DFT results

formula; symmetry; theory; remark; net magnetic moment μ [Bohr magnetons per atom]
BaO5PdPr2; P4/mbm, tetragonal; DFT (PBE); 4f moments left out; 0.00
CrSeCl; P3m1; r2SCAN meta-GGA; the magnetic order is undecided; 1.00
KO6Pt2Sc; C2/m, monoclinic; r2SCAN meta-GGA; -; 0.00
CoP6Pd; C2/m, monoclinic; r2SCAN meta-GGA; -; 0.00
PbPt8Re; P4/m, tetragonal; DFT (PBE); -; 0.00
CoNiTi4; P4/mmm, tetragonal; r2SCAN meta-GGA; -; 0.12
CsLuO8Rb2Ta2; P-3m1, trigonal; r2SCAN meta-GGA; -; 0.00
Al2Ti5; Cmmm, orthorhombic; r2SCAN meta-GGA; -; 0.00
BaMn4GeSe3; Amm2; r2SCAN meta-GGA; -; 0.00
Cl2F2RbSb; P2/c, monoclinic; r²SCAN+rVV10; -; 0.00
H6Li2MgV; R3, rhombohedral; r2SCAN meta-GGA; -; 0.30
GaAlP2; R3m; r2SCAN meta-GGA; -; 0.00